DFT results

ωB97M-V/SMD//B3LYP-D4 run on Ti–O bond cleavage in Ti(OH)3-OTi(OH)3 (a cluster model of TiO2) by H2PO4⁻ in aqueous solution, 1 M etchant, 3 more waters treated explicitly, bond from the metal to the incoming group forms first (remark: this method missed its lab check; the metal has fewer neighbors than in many solids, so may react far more easily than its film; the metal may hold too few waters; ωB97M-V's barriers on metals are below measured ones; forms with a further bridge, which can be much lower, were left out) finished: Δ‡G at 25 °C (greatest increase from the reactants or any preceding local minimum) = 60.3 kJ mol⁻¹, per-bond log10 TST rate (rate in s⁻¹) for 1 M etchant at T = 25 °C = 2.2
ωB97M-V/C-PCM//B3LYP-D4 run on breaking of the Ge-Si bond in a cluster model of SiGe, Ge(SiH3)F2-SiH3, on reaction with F⁻ in the aqueous phase, 1 M etchant, 3 more waters treated explicitly, associative channel (remark: this method missed its lab check; B3LYP-D4 and ωB97M-V disagree, so the saddle may be misplaced; ωB97M-V's barriers for Ge and SiGe are far above those from measured etch rates) finished: Δ‡G at 25 °C (greatest increase from the reactants or any preceding local minimum) = 121.8 kJ mol⁻¹, per-bond log10 TST rate (rate in s⁻¹) for 1 M etchant at T = 25 °C = -8.5
PBE0-D3(BJ)/SMD//B3LYP-D4 run on the aqueous cleavage of the Si-N bond of Si(OH)3-N(SiH3)2 (a cluster model of silicon nitride) by HCl, 3 further explicit waters, etchant at 1 mol/L, its parts already together, an alternative to the lowest path found, associative path (remark: this method missed its lab check; ωB97M-V's Si-N barriers are far below those from measured etch rates) finished: Δ‡G at 25 °C (greatest increase from the reactants or any preceding local minimum) = 66.6 kJ mol⁻¹
r2SCAN-D4/SMD//B3LYP-D4 run on oxidation of the Si–H bond in SiH2F-H by H2O2 in aqueous solution, 1 M etchant, +3 explicit H2O, multi-step oxidation (remark: this method missed its lab check) finished: Δ‡G at 25 °C (greatest increase from the reactants or any preceding local minimum) = 57.0 kJ mol⁻¹, per-bond log10 TST rate (rate in s⁻¹) for 1 M etchant at T = 25 °C = 2.8
r2SCAN-D4/SMD//B3LYP-D4 run on aqueous reaction of water with the InP model cluster In(OH)2(H2O)-PH2 that breaks the In–P bond, 1 further explicit water, in pure water, hydrolysis (remark: this method missed its lab check; the metal has fewer neighbors than in many solids, so may react far more easily than its film; the metal may hold too few waters; ωB97M-V's barriers on metals are below measured ones) finished: Δ‡G at 25 °C (greatest increase from the reactants or any preceding local minimum) = 79.2 kJ mol⁻¹, per-bond log10 TST rate (rate in s⁻¹) in water alone at T = 25 °C = -1.1
PBE0-D3(BJ)/SMD//B3LYP-D4 run on the aqueous cleavage of the Ge-Si bond of GeH2(SiH3)-SiH3 (a cluster model of SiGe) by acid hydrolysis with H3O⁺, 3 further explicit waters, etchant at 1 mol/L, direct path with no adduct (remark: this method missed its lab check; ωB97M-V's barriers for Ge and SiGe are far above those from measured etch rates) finished: Δ‡G at 25 °C (greatest increase from the reactants or any preceding local minimum) = 198.6 kJ mol⁻¹, per-bond log10 TST rate (rate in s⁻¹) for 1 M etchant at T = 25 °C = -22.0
LC-ωPBE-D3(BJ)/SMD//B3LYP-D4 run on breaking of the Si-O bond in a cluster model of SiO2, Si(OSiH3)F2-OSiH3, by aqueous H2O2 along a pathway that preserves the latter's O-O bond, 1 M etchant, 3 more waters treated explicitly, associative channel (remark: this method missed its lab check) finished: Δ‡G at 25 °C (greatest increase from the reactants or any preceding local minimum) = 79.3 kJ mol⁻¹, per-bond log10 TST rate (rate in s⁻¹) for 1 M etchant at T = 25 °C = -1.1
LC-ωPBE-D3(BJ)/SMD//B3LYP-D4 run on aqueous oxidation of the Si-H bond of Si(OSiH3)(SiH3)2-H (a cluster model of silicon's native oxide) by H2O2, 1 M etchant, +3 explicit H2O, multi-step oxidation (remark: this method missed its lab check) finished: Δ‡G at 25 °C (greatest increase from the reactants or any preceding local minimum) = 144.4 kJ mol⁻¹, per-bond log10 TST rate (rate in s⁻¹) for 1 M etchant at T = 25 °C = -12.5